{"compound": "MgSiAsP", "space_group": "I212121", "method": "PET-OMat-S (machine-learned potential)", "volume [Å3/atom]": 22.6}
{"compound": "Zr4PdHg", "space_group": "P4/mmm", "method": "HSE06", "volume [Å3/atom]": 21.2}
{"compound": "YPt2Sn", "space_group": "Fm-3m", "method": "PBEsol", "volume [Å3/atom]": 19.0}
{"compound": "CsZnI3", "space_group": "Cmc21", "system": "at 1.5 GPa", "method": "PBEsol", "volume [Å3/atom]": 37.3}
{"compound": "GaAl2P3", "space_group": "C222", "method": "r2SCAN", "volume [Å3/atom]": 20.4}
{"compound": "CdIn2GeSb2As2", "space_group": "Fmm2", "method": "LDA", "volume [Å3/atom]": 28.9}
{"compound": "ordered In0.5Ga1.5Te5", "space_group": "Cm", "method": "rVV10", "volume [Å3/atom]": 34.1}
{"compound": "MgRh5", "space_group": "R32", "system": "at 3 GPa", "method": "HSE06", "volume [Å3/atom]": 13.6}